Calculated properties

SiO₂(101) (α-cristobalite) with a trimethylsilyl (TMS) coverage of 2.4 nm⁻², bound through O, and an OH coverage of 2.4 nm⁻², etch step (*O)Si(CH3)3 + HF(g) → *OH + SiF(CH3)3(g) (HF breaking the last Si-O back bond), lateral cell area of 1.63 nm²
functional: r²SCAN+rVV10
remark: not checked against measurements
pre-reaction adsorption energy, negative for a bound state: -0.62 eV
ΔE (separated reactants → separated products): -0.34 eV
energy of reaction at the most favorable site found, from isolated reactants to desorbed products: -0.44 eV
E(adsorbed products) − E(separated reactants): -0.93 eV
energy to desorb the gaseous product: 0.59 eV

clean GaN(0001)-(2×2) surface with Ga adatoms, reaction HCl(g) → Cl* + H* (dissociative adsorption; Cl goes to the Ga adatom and H to the Ga rest atom) at an adatom and the nearest rest atom (bare Ga and bare Ga), 1.05 nm² slab cell
functional: r²SCAN+rVV10
remark: not checked against measurements
adsorption energy prior to reaction, negative for binding: -0.26 eV
product energy referenced to the separated reactants: -2.06 eV

monoclinic HfO₂(1̄11) ALD starting surface with 2.3 terminal hydroxyls and 2.3 bridging hydroxyls (OH) per nm², reaction O-H* + Mo(NtBu)2(NMe2)2 → O-Mo(NtBu)2(NMe2)* + HNMe2 (first ligand exchange), 1.31 nm² slab cell
functional: HSE06-D3(BJ)//r²SCAN+rVV10
remark: not checked against measurements
adsorption energy prior to reaction, negative for binding: -2.23 eV
energy of the separated products relative to the separated reactants: -1.38 eV
energy of reaction from isolated reactants to isolated products, at the best site identified: -2.80 eV
reaction energy excluding product desorption (separated reactants to adsorbed products): -2.24 eV
desorption energy of the volatile product: 0.85 eV

Si(100)-(2×1), with one H on each dimer atom, etch step H2O2(g) → H2O (near the surface, with no covalent bond to it) + O (on the site's own Si and its neighbour Si), with the surface's Si-Si parted (the first reaction of H2O2 near the Si-H end group's bond of (*Si)2(*SiH)SiH), 1.18 nm² cell
functional: ωB97M-V//r²SCAN+rVV10
remark: not checked against measurements
pre-reaction adsorption energy, negative for a bound state: -0.30 eV
energy of reaction, separated reactants to product: -5.50 eV

GaAs(110), outermost Ga atoms each bonded to one OH, outermost As atoms each bonded to one H, reaction O-H* + HfCl4 → O-HfCl3* + HCl (first ligand exchange), 1.35 nm² slab cell
functional: ωB97M-V//r²SCAN+rVV10
remark: not checked against measurements
adsorption energy prior to reaction, negative for binding: -1.87 eV
energy of the separated products relative to the separated reactants: -1.08 eV
reaction energy excluding product desorption (separated reactants to adsorbed products): -1.27 eV
desorption energy of the volatile product: 0.19 eV

clean InN(0001)-(2×2) surface with In adatoms, reaction SiH4(g) → SiH3* + H* (dissociative adsorption; SiH3 goes to the In adatom and H to the In rest atom) at an adatom and the nearest rest atom (bare In and bare In), 1.30 nm² slab cell
functional: RPBE//r²SCAN+rVV10
remark: not checked against measurements; its electronic state is in doubt
adsorption energy prior to reaction, negative for binding: 0.13 eV

β-Si₃N₄(0001) terminated with 6.0 NH₂ and 6.0 NH groups per nm², reaction N-H* + Zr(NMe2)4 → N-Zr(NMe2)3* + HNMe2 (first ligand exchange), 1.50 nm² slab cell
functional: HSE06-D3(BJ)//r²SCAN+rVV10
remark: not checked against measurements
adsorption energy prior to reaction, negative for binding: -0.98 eV
energy of the separated products relative to the separated reactants: -0.76 eV
reaction energy excluding product desorption (separated reactants to adsorbed products): -0.83 eV
desorption energy of the volatile product: 0.06 eV

H-covered Si(001)-(2×1) with rebonded SB step edges, apart from the reacting sites, reaction Si2H6(g) → SiH3* + SiH3* (dissociative adsorption) at two neighbouring rebonded atoms at a step's foot (bare Ge and bare Ge), 4.73 nm² slab cell
functional: rev-vdW-DF2//r²SCAN+rVV10
remark: not checked against measurements
adsorption energy prior to reaction, negative for binding: -0.61 eV
product energy referenced to the separated reactants: -2.24 eV

β-ZrF₄(100) plus one ZrF₄ formula unit, ligand transfer F* + Al(CH3)3 → CH3* + AlF(CH3)2, which hands CH3 to the added Zr atom (originally bonded to 6 F), lateral cell area of 1.54 nm²
functional: ωB97M-V//r²SCAN+rVV10
remark: not checked against measurements
pre-reaction adsorption energy, negative for a bound state: -1.27 eV
E(adsorbed products) − E(separated reactants): -1.58 eV
energy of the separated products relative to the separated reactants, in the most stable surface configuration found: 0.27 eV

AlN(0001) with co-adsorbed H on surrounding sites, reaction NH3(g) + Cl* → NH2* + HCl(g) (exchange with a surface group; the molecule's H atom bonds to the surface group's Cl atom, and the rest of the molecule stays on the surface) at a surface Al atom, three out of four top-layer atoms carry H, as does an Al next to the site, 1.00 nm² simulation cell
functional: HSE06-D3(BJ)//r²SCAN+rVV10
remark: not checked against measurements
adsorption energy prior to reaction, negative for binding: -2.80 eV
energy of the separated products relative to the separated reactants: 0.13 eV

otherwise H-covered 4H-SiC(0001) with bilayer steps, reaction PH3(g) → PH2* + H* (dissociative adsorption) at two neighbouring atoms of a step's edge (bare C and bare C), 2.62 nm² cell
functional: HSE06-D3(BJ)//r²SCAN+rVV10
remark: not checked against measurements
adsorption energy prior to reaction, negative for binding: -1.84 eV
product energy referenced to the separated reactants: -3.84 eV

fivefold-coordinated site on ScF₃(100), ligand transfer F* + SiCl2(CH3)2 → Cl* + SiFCl(CH3)2, which hands Cl to a top Sc atom (originally bonded to 5 F), lateral cell area of 1.62 nm²
functional: ωB97M-V//r²SCAN+rVV10
remark: not checked against measurements
pre-reaction adsorption energy, negative for a bound state: -0.98 eV
ΔE (separated reactants → separated products): -0.47 eV
E(adsorbed products) − E(separated reactants): -1.13 eV
energy to desorb the gaseous product: 0.67 eV

amorphous InGaZnO₄ with a surface OH concentration of 6.9 per nm², reaction O-Si(SiCl3)Cl2* + H2O → O-Si(SiCl3)Cl(OH)* + HCl (co-reactant's ligand exchange; following O-H* + Si2Cl6 → O-Si(SiCl3)Cl2* + HCl; the grafted Si is bonded to one O of the surface; SiCl3 = trichlorosilyl), 1.16 nm² slab cell
functional: r²SCAN+rVV10
remark: not checked against measurements; one patch of a glass that a learned potential made
adsorption energy prior to reaction, negative for binding: -0.78 eV
energy of the separated products relative to the separated reactants: -0.13 eV
energy of reaction from isolated reactants to isolated products, at the best site identified: -0.34 eV
reaction energy excluding product desorption (separated reactants to adsorbed products): -0.49 eV
desorption energy of the volatile product: 0.36 eV

H-passivated Ge(110), reaction GeH4(g) + H* → GeH3* + H2(g) (exchange with a surface group; the molecule's Ge atom gives one of its own H atoms to the leaving group, and takes the surface's) at a surface Ge atom, 1.36 nm² slab cell
functional: r²SCAN+rVV10
remark: not checked against measurements
adsorption energy prior to reaction, negative for binding: -0.14 eV
energy of the separated products relative to the separated reactants: -0.37 eV
reaction energy excluding product desorption (separated reactants to adsorbed products): -0.41 eV
desorption energy of the volatile product: 0.03 eV

otherwise H-covered diamond(001)-2×1, reaction C2H4(g) → C2H4* (addition to dangling bonds; one C atom bonds to the bare site) at a bare C atom, adjacent C-H group, surface supercell of 1.01 nm²
functional: rev-vdW-DF2//r²SCAN+rVV10
remark: not checked against measurements
adsorption energy prior to reaction, negative for binding: -0.17 eV
product energy referenced to the separated reactants: -1.02 eV

hydroxylated MgO(111), 13.1 bridging OH/nm², reaction O-H* + MoO2Cl2 → O-MoO2Cl* + HCl (first ligand exchange), 0.91 nm² slab cell
functional: r²SCAN+rVV10
remark: not checked against measurements
adsorption energy prior to reaction, negative for binding: -1.26 eV
energy of the separated products relative to the separated reactants: -1.16 eV
energy of reaction from isolated reactants to isolated products, at the best site identified: -1.41 eV
reaction energy excluding product desorption (separated reactants to adsorbed products): -1.61 eV
desorption energy of the volatile product: 0.46 eV